DFT results

crystal  symmetry  case  method  remark  lattice thermal conductivity at 300 K (free paths limited by boundaries to 20 nm) [W/(m K)]  lattice thermal conductivity at 300 K (free paths limited by boundaries to 100 nm) [W/(m K)]  lattice thermal conductivity at 300 K (free paths limited by boundaries to 1000 nm) [W/(m K)]
4H-SiC  P63mc  Ti on C's site, 4H polytype, hexagonal (h) C site, charge +2, Ti relaxed off the site, like an interstitial beside a vacancy, no free-carrier scattering, 1e20 defects/cm³, averaged over directions  r2SCAN + T-matrix and Boltzmann transport  this method missed its lab check on dopants that give free carriers; the defect's scattering is probably a little low  20.5  37.9  66.2